Q: What does WC give for LuNi5 in P6/mmm (-2.4% biaxial strain in the (11-20) plane)?
A: The density of states within about 0.2 eV of the Fermi energy is 1.040 states/eV per atom, the spin polarization P close to the Fermi level is -15.37 % and the largest single-site spin moment (m$_{max}$) is 0.309 μ_B.

Q: What does DFT (r2SCAN) give for rock-salt BaTe in Fm$\bar{3}$m?
A: The low-frequency dielectric constant is 11.5.